Simulation summary

[HSE06 with spin–orbit coupling] BiAlO3 [Pcca], mobile electrons: Seebeck coefficient α for a doping density of 1e+18/cm³ at 600 K = -473 μV/K, Seebeck coefficient α for a doping density of 1e+19/cm³ at 600 K = -278 μV/K, Seebeck coefficient α for a doping density of 1e+20/cm³ at 600 K = -111 μV/K